Cs3TlTh2Te6 (C2/m, no. 12) / r²SCAN+rVV10 / energy separation ΔE to the next valence band 0.30 eV
KP3O8 (P-3, no. 147) / DFT (r2SCAN) / energy separation ΔE to the next valence band 0.00 eV
KYP2O7 (P21/c, no. 14) / DFT (r2SCAN) / energy separation ΔE to the next valence band 0.00 eV
N2O4 (P21/c, no. 14) / r²SCAN+rVV10 / energy separation ΔE to the next valence band 0.15 eV
ZnTiSb2O6 (P1, no. 1) / DFT (r2SCAN) / energy separation ΔE to the next valence band 0.20 eV
As2O2Cl6 (P21/c, no. 14) / r²SCAN+rVV10 / energy separation ΔE to the next valence band 0.00 eV
C10H14O3S2 (P21, no. 4) / r²SCAN+rVV10 / energy separation ΔE to the next valence band 0.00 eV
KSb(PO4)2 (R-3) / DFT (r2SCAN) / energy separation ΔE to the next valence band 0.00 eV
C9H7FO4 (P-1) / r²SCAN+rVV10 / energy separation ΔE to the next valence band 0.05 eV
CsBiF4 (Cmcm, no. 63) / DFT (r2SCAN) / energy separation ΔE to the next valence band 1.48 eV
LaGa2AlS6 (C2/c, no. 15) / DFT (r2SCAN) / energy separation ΔE to the next valence band 0.19 eV
ordered Cs0.5Na0.5AgCl2 (I222, no. 23) / r²SCAN+rVV10 / energy separation ΔE to the next valence band 1.45 eV
LaNiN3 (C2/m, no. 12) / DFT (r2SCAN) / energy separation ΔE to the next valence band 0.75 eV
YAgTeSe (P21, no. 4) / r²SCAN+rVV10 / energy separation ΔE to the next valence band 0.48 eV
RbSr2NbO5 (Immm, no. 71) / DFT (r2SCAN) / energy separation ΔE to the next valence band 0.14 eV
SrCuScSe2S (Cmcm, no. 63) / DFT (r2SCAN) / energy separation ΔE to the next valence band 0.08 eV